{"compound": "Al₂CuPt", "space_group": "P2/m", "system": "(001)-plane biaxial strain: -1.5%", "method": "GGA-PBEsol", "a-axis length [Å]": 4.352, "cell length b [Å]": 2.789, "lattice parameter c [Å]": 4.857, "ρ_calc [g/cm³]": 9.415, "mean nearest-neighbour distance [Å]": 2.584, "minimum first-shell distance around Pt [Å]": 2.584}
{"compound": "InGa2Al3N6", "space_group": "Cm", "method": "GGA-PBE", "a-axis length [Å]": 11.92, "cell length b [Å]": 3.221, "lattice parameter c [Å]": 7.659, "ρ_calc [g/cm³]": 4.900, "mean nearest-neighbour distance [Å]": 1.929, "lattice angle β of the conventional cell [deg]": 105.0}
{"compound": "ordered Hf₀.₄Zr₀.₆O₂", "space_group": "R-3m", "system": "pressurized to 4 GPa", "method": "GGA-PBE", "a-axis length [Å]": 3.587, "lattice parameter c [Å]": 43.93, "ρ_calc [g/cm³]": 8.046, "mean nearest-neighbour distance [Å]": 2.189, "minimum first-shell distance around O [Å]": 2.177, "distance from O to its farthest first-shell neighbor [Å]": 2.215}
{"compound": "MgZn3O4", "space_group": "P3m1", "system": "+2.4% biaxial strain in the (0001) plane", "method": "GGA-PBE", "a-axis length [Å]": 3.371, "lattice parameter c [Å]": 10.26, "ρ_calc [g/cm³]": 4.676, "mean nearest-neighbour distance [Å]": 2.018, "minimum first-shell distance around Mg [Å]": 2.010, "distance from Mg to its farthest first-shell neighbor [Å]": 2.011}